Task: estimate the r2SCAN result for Ba3Cu2Sc2O5S2 (I4/mmm, no. 139).
Answer: rms displacement of O along c at 298 K 0.110 Å, root-mean-square displacement of oxygen perpendicular to the c axis at 298 K 0.085 Å, rms displacement of S along c at 298 K 0.109 Å and root-mean-square displacement of sulfur perpendicular to the c axis at 298 K 0.095 Å